DFT results

compound; symmetry; theory; remark; lowest zone-center optical phonon frequency (negative if imaginary) [cm^-1]
monoclinic LaAu2BiS4; P2/m, monoclinic; MACE-MPA-0 (machine-learned potential); doubtful: it relaxed to a cell whose proportions differ from the given one's by over 8%; -66.21